{"formula": "EuRuOsP2", "sg": "I-4m2, tetragonal", "case": "151Eu Mössbauer spectroscopy", "xc": "r2SCAN meta-GGA", "chemical isomer shift of europium with respect to EuF3 [mm/s]": -10.0, "electric quadrupole interaction parameter eQV_zz for europium [mm/s]": -11.31, "V_zz at the Eu nucleus [×10²¹ V/m²]": -9.00, "asymmetry parameter of the electric field gradient at Eu": 0.00}
{"formula": "Eu(NH3)2Br2", "sg": "C2/m, monoclinic", "case": "151Eu Mössbauer spectroscopy", "xc": "r2SCAN+rVV10", "chemical isomer shift of europium with respect to EuF3 [mm/s]": -13.4, "electric quadrupole interaction parameter eQV_zz for europium [mm/s]": -20.97, "V_zz at the Eu nucleus [×10²¹ V/m²]": -16.7, "asymmetry parameter of the electric field gradient at Eu": 0.27}
{"formula": "EuFe2P2", "sg": "I4/mmm", "case": "151Eu Mössbauer spectrum", "xc": "r2SCAN meta-GGA", "chemical isomer shift of europium with respect to EuF3 [mm/s]": -10.1, "electric quadrupole interaction parameter eQV_zz for europium [mm/s]": -5.55, "V_zz at the Eu nucleus [×10²¹ V/m²]": -4.42, "asymmetry parameter of the electric field gradient at Eu": 0.29}
{"formula": "EuCoSiN", "sg": "P4/nmm, tetragonal", "case": "151Eu Mössbauer spectroscopy", "xc": "r2SCAN meta-GGA", "chemical isomer shift of europium with respect to EuF3 [mm/s]": -5.9}
{"formula": "K2EuMgSb2", "sg": "Pmc21, orthorhombic", "case": "151Eu Mössbauer spectroscopy", "xc": "r2SCAN+rVV10", "chemical isomer shift of europium with respect to EuF3 [mm/s]": -11.4, "electric quadrupole interaction parameter eQV_zz for europium [mm/s]": 6.71, "V_zz at the Eu nucleus [×10²¹ V/m²]": 5.34, "asymmetry parameter of the electric field gradient at Eu": 0.12}
{"formula": "EuIrP", "sg": "P213, cubic", "case": "151Eu Mössbauer spectroscopy", "xc": "r2SCAN meta-GGA", "chemical isomer shift of europium with respect to EuF3 [mm/s]": -8.1, "electric quadrupole interaction parameter eQV_zz for europium [mm/s]": -0.46, "V_zz at the Eu nucleus [×10²¹ V/m²]": -0.36, "asymmetry parameter of the electric field gradient at Eu": 0.00}
{"formula": "Ca3EuV4O12", "sg": "Pm", "case": "151Eu Mössbauer spectrum", "xc": "r2SCAN meta-GGA", "chemical isomer shift of europium with respect to EuF3 [mm/s]": -5.2}
{"formula": "RbEuZrF7", "sg": "Cmcm, orthorhombic", "case": "151Eu Mössbauer spectroscopy", "xc": "r2SCAN meta-GGA", "chemical isomer shift of europium with respect to EuF3 [mm/s]": -14.1, "electric quadrupole interaction parameter eQV_zz for europium [mm/s]": 13.58, "V_zz at the Eu nucleus [×10²¹ V/m²]": 10.8, "asymmetry parameter of the electric field gradient at Eu": 0.77}